DFT results

Task: estimate the PET-OMat-S (machine-learned potential) result for Cd3PbTe4 (No. 38).
Answer: lowest zone-center optical phonon frequency (negative if imaginary) 17.09 1/cm